1. Au2AgSi (R-3m, #166): BEEF-vdW ΔHf 0.1 eV/atom
2. TiPdZn2 (F-43m, #216): PET-MAD-S 1.6 (machine-learned potential) compression modulus 133 GPa
3. ordered ZnSiP1.5Sb0.5 (C2, #5), on the lattice of Cd2Si2P3Sb: PBEsol (remark: doubtful) low-frequency dielectric constant 16
4. Ni5Al3 (Cmmm, #65), +2% biaxial strain in the (100) plane: PBEsol DOS near EF (about ±0.2 eV) 0.526 states/eV per atom, E_strain 4.420 meV per atom, average in-plane stress (tensile positive) 2.339 GPa
5. ordered AlAs0.5P0.5 (C222, #21): revTPSS ΔHf -0.5 eV/atom
6. Ti6Mn3Al2Tl (Cmmm): HSE06 ΔHf 0.1 eV/atom
7. Y2In2AlN5 (R-3m, #166): AM05 atomic volume 12 Å^3/atom
8. stannite Cu2HgSnSe4 (I-42m), +1% uniaxial strain along [110]: SevenNet-l3i5+D3(BJ) (machine-learned potential) (remark: without LO-TO splitting) highest-frequency Γ mode without LO–TO splitting 223 1/cm
9. ordered CdS0.75Te0.25 (Pmn21, #31): r2SCAN+D4 atomic volume 27 Å^3/atom
10. TiNiAl2 (Cmcm, #63): HSE06 ΔHf -0.6 eV/atom
11. SrCuSn3 (I4mm, #107): MACE-MPA-0 (machine-learned potential) atomic volume 27 Å^3/atom
12. FePt2Ni (P4/mmm, #123), -0.5% biaxial strain in the (001) plane: HSE06 DOS near EF (about ±0.2 eV) 0.251 states/eV per atom, electron spin polarization in an energy window around EF -35.60 %, maximum atom-resolved spin moment 3.744 μ_B, E_strain 0.706 meV per atom, average in-plane stress (tensile positive) -1.721 GPa
13. Ti6RhTe2 (P-62m, #189): PET-OMat-S (machine-learned potential) second-order elastic constant C44 52.84 GPa, Poisson's ratio (Voigt–Reuss–Hill average) 0.336, longitudinal wave velocity of the polycrystalline aggregate 5.051 km s⁻¹, transverse sound velocity vt of the polycrystalline aggregate 2.513 km s⁻¹, ΘD (elastic) 320.0 K
14. LaMoN3 (Pmc21, #26): r2SCAN atomic volume 13 Å^3/atom
15. YPd (Cmcm, #63), +2.4% uniaxial strain along [010]: PBEsol lowest zone-centre optic mode frequency (negative when imaginary) 92.19 1/cm
16. t-LaVO4, +3% uniaxial strain along [001], other dimensions held: SCAN0 calculated minimum direct band gap 5.511 eV
17. Ba2CN2O (R-3m, #166): MACE-MPA-0 (machine-learned potential) lowest zone-centre optic mode frequency (negative when imaginary) 54.36 1/cm
18. ordered Cs0.25K0.25Na0.5C (Pmm2, #25): PET-OMat-S (machine-learned potential) transverse sound velocity vt of the polycrystalline aggregate 1.821 km s⁻¹, ΘD (elastic) 215.4 K
19. NaTlCu2Te2 (P-3m1, #164): PBEsol second-order elastic constant C13 18.68 GPa, second-order elastic constant C33 33.92 GPa, second-order elastic constant C44 13.52 GPa, Poisson's ratio (Voigt–Reuss–Hill average) 0.298, longitudinal wave velocity of the polycrystalline aggregate 3.050 km s⁻¹, transverse sound velocity vt of the polycrystalline aggregate 1.636 km s⁻¹
20. Ca4TiSiO8 (Cmmm, #65): PBEsol (remark: doubtful) electron effective mass 1.09 m0
21. VSe2 (R3m, #160), at 3 GPa: r2SCAN+D3(BJ) (V − V0)/V0 -6.302 %
22. CoCu5 (P4/mmm): PBEsol (remark: without LO-TO splitting) highest-frequency Γ mode without LO–TO splitting 269 1/cm
23. LiTlCl2 (Cmcm, #63), +3% biaxial strain in the (010) plane, other dimensions held: SOGGA calculated minimum direct band gap 3.709 eV
24. TiTa2W5 (I4/mmm, #139): EAM (force field) second-order elastic constant C44 130.5 GPa, Poisson's ratio (Voigt–Reuss–Hill average) 0.297, longitudinal wave velocity of the polycrystalline aggregate 4.859 km s⁻¹, transverse sound velocity vt of the polycrystalline aggregate 2.610 km s⁻¹, ΘD (elastic) 341.0 K
25. Cs2K2ZnP2 (R-3m, #166), -0.75% biaxial strain in the (11-20) plane: r2SCAN low-frequency dielectric constant 9
26. W2Cr3Fe (Amm2, #38), on the lattice of W2Cr3Mo: r2SCAN+rVV10 net spin moment 0.5 μ_B/atom
27. alpha-AgAlO2, +0.5% biaxial strain in the (0001) plane: LDA calculated minimum direct band gap 2.758 eV
28. Mg2CoSn (P63/mmc, #194), +2% uniaxial strain along [11-20], other dimensions held: r2SCAN calculated band-gap energy 0.0 eV
29. ZrVSi (P4/nmm): r2SCAN DOS near EF (about ±0.2 eV) 0.457 states/eV per atom, polarization-averaged intraband plasma energy 3.661 eV, basal-plane Drude plasma energy ħω_p 4.084 eV, intraband plasma energy for polarisation parallel to the c axis 2.619 eV, mean ρ0 × λ over crystal directions 17.00 10⁻¹⁶ Ω m², basal-plane resistivity scaling figure of merit (ρ0λ) 13.73 10⁻¹⁶ Ω m²
30. BaZnOSe (P3m1, #156): PET-MAD-S 1.6 (machine-learned potential) second-order elastic constant C44 26.99 GPa, Poisson's ratio (Voigt–Reuss–Hill average) 0.317, longitudinal wave velocity of the polycrystalline aggregate 4.004 km s⁻¹, transverse sound velocity vt of the polycrystalline aggregate 2.074 km s⁻¹, ΘD (elastic) 244.1 K
31. MoFe3Si2 (P4/mmm, #123), +1.6% uniaxial strain along [001]: HISS atomic volume 11 Å^3/atom
32. CdPbSSe (R3m): HSE06 calculated minimum direct band gap 1.987 eV